Simulation summary

Q: What does DFT-PBEsol give for Sc2HfC2 in Immm?
A: The E_f is -0.62 eV atom⁻¹.

Task: estimate the DFT-HSE06 result for triclinic ordered Ba0.5Sr0.5Al2O4 in P1, #1.
Answer: E_f -3.20 eV atom⁻¹

Q: What does DFT-PBEsol give for rhombohedral BaMoF6 in R-3, #148?
A: The DOS within ~0.2 eV of EF is 0.981 states/eV per atom, the spin polarization near EF is 100 %, the Voigt–Reuss–Hill shear modulus is 13.06 GPa, the E_Hill is 33.77 GPa, the C11 is 45.26 GPa and the C12 is 9.91 GPa.

Task: estimate the r2SCAN+D4 result for Bi3O4Br in P4/mmm (remark: without LO-TO splitting).
Answer: highest-frequency Γ mode without LO–TO splitting 508 cm^-1

Q: What does DFT-r2SCAN give for LaTiN2 in R-3m?
A: The computed bandgap is 0.00 eV.

Task: estimate the DFT-HSE06 result for tetragonal Au3AgCu2 in P4/mmm, #123 (on the lattice of Pd3AgCu2).
Answer: DOS within ~0.2 eV of EF 0.231 states/eV per atom

Q: What does DFT-r2SCAN give for orthorhombic Zr2FeRh in Cmmm, #65?
A: The mass per unit volume is 8.328 g/cm^3, the avg. NN distance rNN is 2.790 Å and the average distance from Fe to its 8 nearest neighbors is 2.774 Å.

Task: estimate the AM05 result for HfSiC2 in P63mc (remark: doubtful: it includes the strain energy of another functional's geometry).
Answer: E_f -0.03 eV atom⁻¹

Task: estimate the HSE03 result for trigonal BaLuO6Br in P312, #149 (at 6 GPa).
Answer: computed bandgap 2.79 eV

Task: estimate the Stillinger-Weber (force field) result for monoclinic Cd5ZnTe2S2Se2 in Cm, #8.
Answer: mean atomic volume 27.6 A^3/atom

Task: estimate the DFT-HSE06 result for Zr3NbGa2N2 in P3m1.
Answer: mean atomic volume 15.4 A^3/atom

Q: What does SG4 give for Zr2CuZn6 in P6/mmm (remark: without LO-TO splitting)?
A: The highest-frequency Γ mode without LO–TO splitting is 260 cm^-1.